{"formula": "Na2Cu2ZrTe4", "sg": "C2/m", "xc": "DFT (PBEsol)", "atomic volume [Å3/atom]": 24.8}
{"formula": "ordered HgSe0.75Te0.25", "sg": "R3m", "case": "+1.2% biaxial strain in the (11-20) plane", "xc": "PET-MAD-S 1.6 (machine-learned potential)", "remark": "without LO-TO splitting", "highest optical phonon frequency at Γ [cm^-1]": 170}
{"formula": "BeZn3S4", "sg": "P-43m", "xc": "r2SCAN meta-GGA", "electron effective mass [m_0]": 0.25}
{"formula": "TaPt2SSe5", "sg": "P3m1", "case": "at 1 GPa", "xc": "rVV10", "density of states within about 0.2 eV of the Fermi energy [states/eV per atom]": 0.317}
{"formula": "CaAl2SiSn", "sg": "P3m1", "xc": "r2SCAN meta-GGA", "ρλ figure of merit for c-axis transport [10⁻¹⁶ Ω m²]": 133.2}
{"formula": "Y2TiNbGe2", "sg": "P-4m2", "xc": "HISS", "magnetic moment [μB/atom]": 0.16}
{"formula": "chalcopyrite CdSiAs2", "sg": "I-42d", "case": "-1% biaxial strain in the (100) plane", "xc": "mBEEF", "total energy per atom referenced to zero strain [meV/atom]": 1.808, "average in-plane stress (tensile positive) [GPa]": -1.067}
{"formula": "L12 PtNi3", "sg": "Pm-3m", "xc": "DFT (PBEsol)", "atomic volume [Å3/atom]": 11.7}
{"formula": "Ta4C3O", "sg": "Pm-3m", "xc": "TM", "remark": "doubtful: the cell and its end members may not have kept one structure", "mixing energy relative to TaC and TaO in the Fm-3m structure [meV/atom]": -44.45}
{"formula": "TaNb2Se6H3", "sg": "Cm", "xc": "HSE06+D3(BJ)", "atomic volume [Å3/atom]": 15.6}
{"formula": "HfMnCuRh", "sg": "F-43m", "case": "on the lattice of HfMnIrRh", "xc": "PET-OMat-S (machine-learned potential)", "lowest optical-branch frequency at the BZ center (negative for an imaginary mode) [cm^-1]": 108.2}
{"formula": "PbCoCu2O4", "sg": "P4/mmm", "xc": "HSE06 hybrid DFT", "remark": "doubtful: the cells may be in different spin or electronic states, so their differences needn't come from the stated change", "magnetic moment [μB/atom]": 0.27}